DFT results

[PET-MAD-S 1.6 (machine-learned potential)] WTaMo4 (Cmmm) (remark: without LO-TO splitting): maximum zone-center phonon frequency (no LO-TO splitting) = 232 1/cm
[DFT (LDA)] ordered Ge0.5Si2.5C (Amm2, No. 38): D(E) averaged from about 0.2 eV below to about 0.2 eV above EF = 0.141 states/eV per atom